DFT results

[MACE-MPA-0 (machine-learned potential)] LuYC3N6 (space group R3): ΔEf = -0.9 eV/atom
[DFT-PBEsol] TiV3Mn4 (space group Fmmm): ΔEf = -0.3 eV/atom
[SevenNet-0 (machine-learned potential)] ZnCoSc (space group Imma), (100)-plane biaxial strain: -1%: volume = 15 A^3/atom
[vdW-DF2] MoSi3C4 (space group Fmm2), ordered, space group Aem2 (remark: doubtful: it includes the strain energy of another functional's geometry): energy relative to the ordered Pmm2 structure = 52.36 meV per atom
[DFT-HSE06] B2 CsBr, (110)-plane biaxial strain: -0.8%: computed smallest direct gap = 5.538 eV, E_strain = 0.443 meV per atom, mean biaxial stress (tension positive) = -0.208 GPa; vs observed: unstrained CsBr (Pm-3m): band gap 7.3 eV
[PET-MAD-S 1.6 (machine-learned potential)] ZnNaK2F6 (space group I4/m) (remark: doubtful): GH = 24.02 GPa, VRH-averaged elastic modulus E = 61.89 GPa, elastic constant C11 = 79.40 GPa, elastic constant C12 = 40.07 GPa, elastic constant C13 = 26.91 GPa, elastic constant C33 = 92.20 GPa
[SevenNet-l3i5 (machine-learned potential)] InAg3Se2 (space group R32): volume = 23 A^3/atom
[SevenNet-l3i5 (machine-learned potential)] RbCsO2 (space group C222_1), ordered, space group C2, 75% unlike pairs: energy relative to the ordered C2/c structure = 0.030 meV per atom
[DFT-PBEsol] FeCo2Ni (space group I-4m2), -1.6% biaxial strain in the (001) plane: lattice parameter along the a axis = 3.436 Å, c lattice constant = 7.062 Å, crystallographic density Dx = 9.257 g cm⁻³, average nearest-neighbor distance = 2.430 Å, minimum first-shell distance around Ni = 2.430 Å, maximum first-shell bond length around nickel = 2.463 Å
[WC] Sn3SeTe2 (space group I4/mmm), +1.5% uniaxial strain along [001], other dimensions held: E_strain = 2.876 meV per atom, uniaxial normal stress (compression negative) = 1.956 GPa
[DFT-HSE06] PdFeTi2Sb2 (space group I-42d), at 5 gigapascals: volume = 17 A^3/atom
[BEEF-vdW] Lu3CAs (space group Cmcm): density of electronic states g(E) within roughly 0.2 eV on either side of the Fermi level = 0.710 states/eV per atom
[r2SCAN+rVV10] SnNbS2Se2 (space group C2/m), +3% shear, axes [010] and [001]: density of electronic states g(E) within roughly 0.2 eV on either side of the Fermi level = 0.417 states/eV per atom
[DFT-PBEsol] Sr3Mg3In2Ga (space group P-62m): GH = 18.46 GPa, VRH-averaged elastic modulus E = 46.96 GPa, elastic constant C11 = 52.24 GPa, elastic constant C12 = 21.10 GPa, elastic constant C13 = 29.71 GPa, elastic constant C33 = 43.23 GPa
[PET-OMat-S (machine-learned potential)] WNbCr2N4 (space group P3m1): GH = 34.95 GPa, VRH-averaged elastic modulus E = 99.70 GPa, elastic constant C11 = 294.9 GPa, elastic constant C12 = 201.0 GPa, elastic constant C13 = 183.3 GPa, elastic constant C33 = 310.4 GPa
[SevenNet-0 (machine-learned potential)] Cs2LiVI6 (space group P-3m1), +3% uniaxial strain along [0001], other dimensions held: E_strain = 2.531 meV per atom, uniaxial normal stress (compression negative) = 0.656 GPa
[DFT-r2SCAN] TiSrO3 (space group I4/m): ΔEf = -3.3 eV/atom; vs observed: TiSrO3 (perovskite, Pm-3m): formation enthalpy -397 kcal/mol (298 K)
[PBEsol+D3] C4H4Cl2 (space group P-1): harmonic average of the effective mass of holes over crystal directions = 3.422 m_e
[BEEF-vdW] Ga2Cu3Ag3 (space group Pmmm): ΔEf = 0.0 eV/atom
[PET-OMat-S+D3(BJ) (machine-learned potential)] Zr5SSe9 (space group P3m1), (0001)-plane biaxial strain: -3%: volume = 23 A^3/atom
[DFT-r2SCAN] Au5Cr3 (space group Cmmm), at 6 gigapascals (remark: not the ground state): lattice parameter along the a axis = 7.346 Å, lattice parameter b = 8.362 Å, c lattice constant = 4.256 Å, crystallographic density Dx = 14.49 g cm⁻³, average nearest-neighbor distance = 2.747 Å
[DFT (LDA)] Al2CuNi (space group P4/mmm), under biaxial strain of +2% in the (001) plane, other dimensions fixed: density of electronic states g(E) within roughly 0.2 eV on either side of the Fermi level = 0.237 states/eV per atom, mean Fermi velocity ⟨vF⟩ = 9.132 10⁵ m/s, E_strain = 9.879 meV per atom, mean biaxial stress (tension positive) = 6.509 GPa
[PBEsol+D3(BJ)] Cu2AgI4 (space group P-42m), under biaxial strain of +2% in the (110) plane, other dimensions fixed: density of electronic states g(E) within roughly 0.2 eV on either side of the Fermi level = 0.884 states/eV per atom
[SCAN] Mg4Au3Ge (space group R-3m): density of electronic states g(E) within roughly 0.2 eV on either side of the Fermi level = 0.277 states/eV per atom
[WC] ZnAg2SiSe2Te2 (space group C2), uniaxial [100] strain of +2%: computed band gap = 0.3 eV
[HSE12s] NbWZrC3 (space group P3m1): density of electronic states g(E) within roughly 0.2 eV on either side of the Fermi level = 0.281 states/eV per atom
[BEEF-vdW] Fe5Ge (space group P-3m1): ΔEf = -0.1 eV/atom
[DFT-PBEsol] Fe4IrMnSi2 (space group P-4m2) (remark: doubtful): magnetocrystalline anisotropy energy (positive for an easy axis) = -0.164 meV per atom, magnetocrystalline anisotropy energy per unit volume (positive values favor an easy axis) = -2.332 MJ/m³
[DD-r2SCANH] Ti2SnSrO6 (space group R3): computed band gap = 3.6 eV
[DFT-r2SCAN] Cu2SiSe2Te (space group Imm2): effective mass of electrons = 0.26 m_e
[DFT-HSE06] ZnAg2SiTe4 (space group I-4), at the lattice parameters of Na2ZnSiTe4 (remark: doubtful: it relaxed to a cell whose proportions differ from the given one's by over 8%): computed smallest direct gap = 1.099 eV, harmonic average of the effective mass of holes over crystal directions = 0.270 m_e
[PBEsol+DMFT] NiPdFe3Mn3 (space group C2/m): largest long-lived d-shell local moment in the paramagnetic state = 3.319 μB, maximum instantaneous local moment of a d shell = 3.530 μB